AgMgGaSe3 in C222 by r2SCAN+rVV10 → crystallographic density D_x 4.86 g/cm3, signed distance to the hull of all other phases (positive above) 34 meV atom⁻¹, atomisation energy per atom 3.49 eV per atom